Calculated properties

formula & symmetry & system & functional & remark & result \\
\hline
reaction Rh(C2H4)(Cp)* → Rh(Cp)* + C2H4* on Rh(111) & - & - & harmonic transition-state theory on optB88-vdW//rev-vdW-DF2 & the same calculation in rev-vdW-DF2 missed its lab check on barriers & log10 of the forward rate constant in s⁻¹ (200 °C) 7.9; log10 of the forward rate constant in s⁻¹ (300 °C) 8.7; log10 of the forward rate constant in s⁻¹ (400 °C) 9.3; log10 of the backward rate constant in s⁻¹ (300 °C, per site at unit coverages) 6.0 \\
elementary step CH₂CC* → CHCC* + H* at the Al/Ni-terminated (110) surface of NiAl & - & - & r2SCAN+rVV10//rev-vdW-DF2 & not checked against measurements & reaction energy (each species adsorbed separately) 0.28 eV \\
molybdenite (MoS₂) & P6₃/mmc, hexagonal & La substituting for Mo, with the pure elements as reservoirs & rev-vdW-DF2 with HSE06 band edges & not converged with the cell's size; not checked against measurements & formation energy with Fermi level in mid gap 1.83 eV; most stable charge with Fermi level in mid gap -2 e \\
TiN(001)/m-HfO₂(010)/TiN(001) (+7.5 O/nm²) & - & N atom (bonded to 4 Ti at 1.91 to 2.18 Å; 0.3 Å into the electrode from the electrode's outer plane) in a stack & LAK ΔSCF on r2SCAN geometries & atoms' shifts narrowly missed their lab check; one small model of the interface & core-level N 1s binding energy (from the Fermi level, calibrated to one measured line) 395.81 eV; core-level N 1s binding-energy shift (relative to the mean line inside the electrode) -1.19 eV \\
HfSi2 & Cmcm & 0.2 at.% excess Hf & r2SCAN + dilute-defect thermodynamics & this method missed its lab check on diffusion in compounds & effective activation energy at 300 °C of diffusion by the Si vacancy, formation plus migration (along b) 1.77 eV; effective activation energy at 300 °C of diffusion by the Hf antisite-vacancy pair, formation plus migration (along b) 3.76 eV; effective activation energy at 300 °C of diffusion by the Si interstitial, formation plus migration (along b) 5.54 eV \\
AlN & P6₃mc, hexagonal & ordered alloy with B substituting for 1 of 8 Al atoms, wurtzite structure, neutral Al7BN8 cell of symmetry P3m1, in shear on (10-10) along [-12-10], other stresses relaxed & RPBE & past the peak, where the crystal may have given way & true shear stress (at 13% shear strain) 11.0 GPa \\
perovskite cell of 4 SrTiO₃ units with 1 of its strontium atoms replaced by zinc & - & stress-free, space group Pm, pseudocubic axes a ≤ b ≤ c & DFT-LDA & not checked against measurements; omits the quantum motion that keeps real SrTiO3 non-polar; includes local shifts around the defects & mean polar displacement of Ti along a 0.063 Å; mean polar displacement of Ti along b 0.000 Å; mean polar displacement of Ti along c 0.178 Å \\
gaseous ZrCl(OEt) & - & name: chloro(ethoxo)zirconium & ωB97M-V//ωB97X-D3(BJ) & - & Zr 5s share of the extra electron's orbital in the relaxed anion 67 %; Zr 4d share of the extra electron's orbital in the relaxed anion 28 %; share of the extra electron's orbital in the relaxed anion that lies outside the free atoms' occupied shells 5 %; root-mean-square radius of the extra electron's orbital in the relaxed anion 2.4 Å \\
the aqueous cleavage of the Ti-O bond of Ti(OH)3-OTi(OH)3 (a cluster model of TiO2) by H2SO4 & - & 3 further explicit waters, etchant at 1 mol/L, its parts already together, a path on which the metal first binds the new group & ωB97M-V/SMD//B3LYP-D4 & this method missed its lab check; the change with temperature is unreliable; a lower path may exist; the metal has fewer neighbors than in many solids, so may react far more easily than its film; the metal may hold too few waters; ωB97M-V's barriers on metals are below measured ones; forms with a further bridge, which can be much lower, were left out & Gibbs energy barrier at 80 °C (largest rise from the reactants or any minimum reached first) 43.7 kJ/mol; log10 of the Eyring rate per bond in s⁻¹ (80 °C, 1 mol/L of preassociated etchant) 6.4; Gibbs energy barrier at 160 °C (largest rise from the reactants or any minimum reached first) 56.8 kJ/mol; log10 of the Eyring rate per bond in s⁻¹ (160 °C, 1 mol/L of preassociated etchant) 6.1 \\
amorphous InGaZnO4 of low density (4.75 g/cm³) & - & Zn atom (bonded to 4 O at 1.87 to 2.18 Å), defect-free, quenched sample 2 & r²SCAN & such values missed their lab check; a learned potential made the glass & quadrupole coupling C_Q of ⁶⁷Zn 31.5 MHz; field-gradient asymmetry η 0.86 \\
a 3-atom Cu cluster on Si(100)-(2×1), with one H on each dimer atom & - & unreacted with the surface & rev-vdW-DF2 & the same calculation in r2SCAN+rVV10 missed its lab check; rests on an intact structure that is metastable against reacting with the surface; the flat form isn't level & energy of the heaped or upright form less the flat-lying form 0.44 eV \\
single gas-phase pair of neutral Mg and Lu atoms & - & lowest electronic state found, relative to the separate atoms & scalar-relativistic r2SCAN & not checked against measurements & interaction energy (0.25 Å apart) 8132.4 eV; interaction energy (0.3 Å apart) 5183.4 eV; interaction energy (0.35 Å apart) 3431.6 eV; interaction energy (0.4 Å apart) 2370.4 eV; interaction energy (0.45 Å apart) 1691.5 eV; interaction energy (0.5 Å apart) 1230.3 eV \\